Computed values

Formula  Space group  System  Theory  Remark  Result
HfZrO4  Pc  N on O's site next to Ta on Hf's site, polar orthorhombic phase, Hf and Zr in alternate (001) planes, charge -2, on the O site with 2 Hf at 2.13 to 2.25 Å and 2 Zr at 2.13 to 2.26 Å, atom: N with 1 Ta at 1.98 Å, 2 Zr at 2.15 to 2.21 Å and 1 Hf at 2.21 Å, part of the defect  r2SCAN ΔSCF  such values missed their lab check  N 1s XPS chemical shift vs. N on the O site (q = -1) 0.30 eV; initial-state component of the N 1s XPS chemical shift, referenced to nitrogen substituting for oxygen in the -1 charge state 0.35 eV; final-state screening term in ΔE_B(N 1s) relative to N_O(q = -1) -0.05 eV
clean Ru(0001) surface  -  N atom (bonded to 2 C and Zr, and to Ru of the surface; one of 2 alike) of intact adsorbed ZrCp(NMe2)3, adsorbate coverage of 0.99 per nm²  PBEsol ΔSCF on r2SCAN+rVV10 geometries  not checked against measurements; partly dissociated, with a bond stretched by over 18%  core-level N 1s binding-energy shift (relative to N bonded to 2 C and Zr in gaseous ZrCp(NMe2)3, a mean over 3 such atoms, after adding the adsorbate-free surface's work function) 0.94 eV
hydroxylated monoclinic HfO2(001) surface (7.6 bridging OH/nm²)  -  N atom (in C8H25N4Sn; bonded to 2 C and Sn) of reacted Sn(NMe2)4 (turned into C8H25N4Sn (with H from the slab, on Hf and O)), adsorbate coverage of 0.95 per nm²  r2SCAN ΔSCF on r2SCAN+rVV10 geometries  not checked against measurements; other products may be lower  N 1s binding energy shift with respect to N bound to 2 C and one Sn in gas-phase TDMASn -0.36 eV; N 1s BE shift (initial-state only, vs. N bound to 2 C and Sn in TDMASn gas) 0.49 eV; ΔE_FS(N 1s) relative to N bonded to 2 C and Sn in gaseous Sn(NMe2)4 -0.85 eV
clean Rh(111) surface  -  N atom (in C8H24N4Ta; bonded to 2 C and Ta, and to Rh of the surface; one of 2 alike) of reacted Ta(NMe2)5 (split into C8H24N4Ta (on Rh) and C2H6N (on Rh)), adsorbate coverage of 1.01 per nm²  r2SCAN ΔSCF on r2SCAN+rVV10 geometries  not checked against measurements; other products may be lower  core-level N 1s binding-energy shift (relative to N bonded to 2 C and Ta in gaseous Ta(NMe2)5, a mean over 5 such atoms, after adding the adsorbate-free surface's work function) 0.64 eV; initial-state part of the N 1s shift (relative to N bonded to 2 C and Ta in gaseous Ta(NMe2)5, a mean over 5 such atoms, after adding the adsorbate-free surface's work function) 2.97 eV; final-state (screening) part of the N 1s shift (relative to N bonded to 2 C and Ta in gaseous Ta(NMe2)5, a mean over 5 such atoms, after adding the adsorbate-free surface's work function) -2.33 eV
α-cristobalite SiO2(101) with 4.9 single silanols per nm²  -  N atom (in C2CoNO3; bonded to O and Co) of the adsorbed product of the step Co(CO)3(NO) → Co(CO)2(NO)* + CO, coverage 0.61 per nm²  HSE06 ΔSCF on r2SCAN+rVV10 geometries  not checked against measurements; the product may have lower forms  N 1s binding energy shift relative to N bonded to O and Co in gas-phase Co(CO)3(NO) -1.42 eV
Si3N4/Si(001)  -  N atom (bonded to 1 H at 1.02 Å and 2 Si at 1.70 to 1.73 Å; 0.5 Å from the defect's centre; 0.1 Å into the amorphous Si3N4 from the interface) at an N dangling bond (backed by two Si) with added H (charge +2; 0.1 Å into the amorphous Si3N4 from the interface) in a stack  r2SCAN ΔSCF on HSE06 geometries  atoms' shifts narrowly missed their lab check; one small model of the interface; includes a wider rearrangement of the stack  N 1s core-electron binding energy shift (ΔCEBE), zeroed at the interior average of the amorphous Si3N4 film without the defect 1.00 eV
hexagonal La2O3  P-3m1  N on O's site next to Zr on La's site, charge -2, on the O site with 6 La at 2.73 Å, atom: N with 1 Zr at 2.09 Å and 5 La at 2.69 to 3.25 Å, part of the defect  HSE06 ΔSCF on r2SCAN geometries  such values missed their lab check  N 1s XPS chemical shift vs. N on the O site (q = -1) 0.14 eV
wurtzite gallium nitride  -  phosphorus-on-nitrogen substitution paired with a gallium monovacancy, charge -3, atom: N with 3 Ga at 1.84 to 1.85 Å, 2.2 Å from the defect  HSE06 ΔSCF on r2SCAN geometries  such values missed their lab check  E_B(N 1s) − E_B(N 1s, perfect crystal) -2.65 eV
hydroxylated (111)-oriented slab of bixbyite In2O3 with 3.4 bridged OH groups per nm²  -  N atom (in H3N2; bonded to H and N, and to 2 In of the surface) of the adsorbed product of the step OH* + N2H4 → NHNH2* + H2O, adsorbate coverage of 0.56 per nm²  PBEsol ΔSCF on r2SCAN+rVV10 geometries  not checked against measurements; the product may have lower forms  N 1s BE shift (reference: N attached to N and 2 H in N2H4 vapor) -2.60 eV
monoclinic ZrO2  P21/c  La on Zr's site next to N on O's site, charge 0, on the O site with 4 Zr at 2.15 to 2.27 Å, atom: N with 1 O at 1.52 Å, 3 Zr at 2.11 to 2.38 Å and 1 La at 2.48 Å, part of the defect  r2SCAN ΔSCF  such values missed their lab check  N 1s XPS chemical shift vs. N on the O site (q = -1) 2.95 eV; initial-state component of the N 1s XPS chemical shift, referenced to nitrogen substituting for oxygen in the -1 charge state 2.57 eV; final-state screening term in ΔE_B(N 1s) relative to N_O(q = -1) 0.38 eV
Si3N4 on the polar faces of GaN  -  N atom (bonded to 1 H at 1.02 Å and 2 Si at 1.71 to 1.75 Å; 3.2 Å from the defect's centre; 2.2 Å into the amorphous Si3N4 from the interface at the N face (000-1) of GaN) at an N vacancy (charge +3; 5.3 Å into the amorphous Si3N4 from the interface at the N face (000-1) of GaN) in a stack  HSE06 ΔSCF  atoms' shifts narrowly missed their lab check; one small model of the interface; includes a wider rearrangement of the stack; includes this model's interface dipole  N 1s XPS chemical shift relative to the average binding energy inside defect-free GaN 1.10 eV
MgO(111) after surface hydroxylation, with 13.1 OH/nm² in bridging positions  -  N atom (bonded to 2 C and Hf) of intact adsorbed Hf(NMe2)4, adsorbate coverage of 1.09 per nm²  HSE06 ΔSCF on r2SCAN+rVV10 geometries  not checked against measurements  shift of the nitrogen 1s binding energy from that of nitrogen bonded to 2 C and one Hf in tetrakis(dimethylamino)hafnium vapour -2.57 eV
clean AlN(10-10)  -  N atom (in C2H6N; bonded to 2 C, and to 2 Al of the surface) of reacted Ta(NMe2)5 (split into C8H24N4Ta (on Al and N) and C2H6N (on Al)), adsorbate coverage of 0.59 per nm²  PBEsol ΔSCF on r2SCAN+rVV10 geometries  not checked against measurements; other products may be lower  N 1s binding energy shift with respect to N bonded to 2 C and Ta in gaseous pentakis(dimethylamido)tantalum, average of 5 such atoms 0.19 eV
amorphous Ta2O5 surface at a coverage of 4.7 OH per nm²  -  N atom (bonded to 2 C and Si, and to Ta of the surface) of intact adsorbed SiMe3(NMe2), adsorbate coverage of 0.79 per nm²  HSE06 ΔSCF on r2SCAN+rVV10 geometries  not checked against measurements; one small patch, and a learned potential made the glass; the surface is metastable, as it has a lower form; at best metastable, as a reacted form is lower  N 1s core-electron binding energy (CEBE) relative to that of N with 2 C and one Si as bonded neighbours in the free Me3SiNMe2 molecule -0.27 eV
Al2O3 on Al0.25Ga0.75N(0001)  -  N atom (bonded to 2 Al at 1.89 to 2.15 Å and 2 Ga at 1.94 to 1.96 Å; 3.2 Å from the defect's centre; 0.8 Å into the Al0.25Ga0.75N from the interface at the N face (000-1) of Al0.25Ga0.75N) at an N dangling bond (backed by three Al) (charge 0; spin moment 1 μB; 1.3 Å into the Al0.25Ga0.75N from the interface at the N face (000-1) of Al0.25Ga0.75N) in a stack  r2SCAN ΔSCF on HSE06 geometries  atoms' shifts narrowly missed their lab check; one small model of the interface; the glass has partly ordered; the mean of any spin-split line  XPS binding-energy shift of N 1s from the same atom's defect-free value 0.00 eV
clean W(110) surface  -  N atom (bonded to 2 C and Ta, and to W of the surface; one of 3 alike) of intact adsorbed Ta(NMe2)5, adsorbate coverage of 0.88 per nm²  RPBE ΔSCF on r2SCAN+rVV10 geometries  not checked against measurements; partly dissociated, with a bond stretched by over 18%; at best metastable, as a reacted form is lower  core-level N 1s binding-energy shift (relative to N bonded to 2 C and Ta in gaseous Ta(NMe2)5, a mean over 5 such atoms, after adding the adsorbate-free surface's work function) 0.41 eV